Simulation summary

We ran PBEsol+D3(BJ) on ordered Ba0.5Sr0.5O2 (C2/m) and found that its isotropic shear modulus μ (Hill approximation) is 31.93 GPa, its Hill-averaged Young's modulus is 82.30 GPa, its Poisson's ratio (Hill) is 0.289, its longitudinal sound velocity vl (polycrystalline) is 4.497 km s⁻¹ and its transverse sound velocity vt of the polycrystalline aggregate is 2.450 km s⁻¹.

When ZrTi2PtSi4 (Pm) is calculated with optPBE-vdW, the N(E) within ~0.2 eV of EF is 0.510 states/eV per atom.

When CaLi (Pm-3m) is calculated with HSE06 hybrid DFT, the volume per atom is 32.5 A^3/atom.

We ran GGA-PBEsol on La2Mn3ZnSn4 (P-4m2) (remark: not the ground state) and found that its volume per atom is 22.3 A^3/atom.

When WTi3S7Te (Pm) is calculated with HSE06 hybrid DFT (remark: doubtful: it includes the strain energy of another functional's geometry), the heat of formation is -1.06 eV/atom.

When Mg2ScWO6 (C2/m) is calculated with TM (remark: doubtful: a missing or small moment may come from starting with too little spin, or none), the N(E) within ~0.2 eV of EF is 0.435 states/eV per atom.

We ran GGA-PBEsol on Sr2LaMn2O7 (I4mm) (spins alternating (100) planes) and found that its volume per atom is 12.2 A^3/atom.

We ran GGA-PBEsol on ZrNbCAs (P-3m1) (biaxial ε∥ = -1.2%, (10-10) plane) and found that its N(E) within ~0.4 eV of EF is 0.366 states/eV per atom, its strain energy is 3.919 meV atom⁻¹ and its mean in-plane stress (negative in compression) is -3.886 GPa.

When Mn3Al2B2 (Cmmm) (spins ferromagnetic) is calculated with HSE06 hybrid DFT, the theoretical bandgap is 0.00 eV.

We ran SevenNet-0 (machine-learned potential) on Ti2V3Mo (R-3m) (remark: doubtful: it relaxed to a cell whose proportions differ from the given one's by over 8%) and found that its bulk modulus K is 157 GPa.

When La6Zn4CdSi (Cmmm) is calculated with r2SCAN meta-GGA, the theoretical bandgap is 0.00 eV.

We ran HSE06 hybrid DFT on GaAlP2 (P3m1) and found that its length of lattice vector a is 3.859 Å, its lattice constant c is 19.04 Å, its mass density is 3.217 g/cc and its mean nearest-neighbour distance is 2.366 Å.

We ran MACE-MPA-0 (machine-learned potential) on Ni3In2Bi (P6/mmm) (ordered, space group P6/mmm, 33% unlike pairs) and found that its volume per atom is 18.5 A^3/atom.

We ran r2SCAN+rVV10 on ordered GaTe0.5Se0.25S0.25 (R3m) and found that its effective mass of electrons is 0.18 m0.

When W2RuPt (Pmmm) is calculated with WC, the N(E) within ~0.2 eV of EF is 0.579 states/eV per atom and the mean magnitude of the group velocity on the Fermi surface is 5.080 10⁵ m/s.

We ran AM05 on La4PtNi2Pd (Pmm2) (remark: doubtful: it includes the strain energy of another functional's geometry) and found that its heat of formation is -0.57 eV/atom.

When C6H16Al2Cl4N2 (P-1) (+1% strain along [010], no Poisson relaxation) is calculated with HSE06+D3, the mean nearest-neighbour distance is 1.309 Å, the shortest center-to-vertex distance in the Cl coordination polyhedron is 2.113 Å and the d_max from Cl to its first coordination shell is 2.114 Å.

We ran HISS on MnCo2Mg3 (P4/mmm) (remark: doubtful: it relaxed to a cell whose proportions differ from the given one's by over 8%) and found that its N(E) within ~0.2 eV of EF is 0.268 states/eV per atom, its spin polarisation near the Fermi level is -18.57 % and its maximum local spin moment is 4.688 Bohr magnetons.

We ran r2SCAN-L on ordered CdS0.25Se0.5Te0.25 (I-42m) and found that its hole effective mass mh* harmonically averaged over directions is 0.251 m0.

We ran r2SCAN meta-GGA on YSn2N3 (I4/mmm) and found that its N(E) within ~0.2 eV of EF is 0.273 states/eV per atom.

When Mg2BiSbO6 (R-3) is calculated with r2SCAN meta-GGA, the hole effective mass mh* harmonically averaged over directions is 2.254 m0 and the median of the energy distribution of optical transitions is 7.251 eV.

When InFeIr2 (Pm-3m) is calculated with r2SCAN meta-GGA, the N(E) within ~0.4 eV of EF is 0.513 states/eV per atom, the spin polarisation near the Fermi level is -36.60 % and the maximum local spin moment is 3.344 Bohr magnetons.

We ran GGA-PBEsol on TiSiC2 (R3m) (ordered, space group R3m, 38% unlike pairs) and found that its volume per atom is 11.6 A^3/atom.

When Y4N3 (R-3m) (at 8 GPa) is calculated with mTASK, the N(E) within ~0.2 eV of EF is 0.232 states/eV per atom.